Calculated properties

With DFT-HSE06, we obtain for tetrapotassium orthosilicate (P2$_1$/c) a theoretical minimum vertical gap between the valence and conduction bands of 4.70 eV and a theoretical E$_g$^SOC of 4.65 eV.

With DFT-r2SCAN, we obtain for Ba2 La1 Pt1 (P4/nmm) a minimum La–Pt interatomic distance of 2.92 Å, a minimum Ba–Pt interatomic distance of 3.11 Å and a Ba–Ba nearest-neighbor distance of 4.26 Å.

Calculations on Al2 Au1 Ir2 Mn1 Ti2 (P-4m2) with DFT-r2SCAN yield a Ti 3d PDOS at E$_F$ (states/eV/Ti atom) of 0.36, a Mn 3d PDOS at E$_F$ (states/eV/Mn atom) of 0.27, an Ir 5d PDOS at E$_F$ (states/eV/Ir atom) of 0.31, an Au 5d PDOS at E$_F$ (states/eV/Au atom) of 0.18 and an Al 3p PDOS at E$_F$ (states/eV/Al atom) of 0.16.

Calculations on Hf6NbAl5 (Cmmm) with DFT-r2SCAN yield a Nb-site V$_{zz}$ of -8.90 ×10²¹ V/m², an EFG asymmetry (Nb) of 0.76, a magnitude of the Nb quadrupole coupling constant of 68.8 MHz and a frequency of the uppermost Nb NQR line of 10.9 MHz.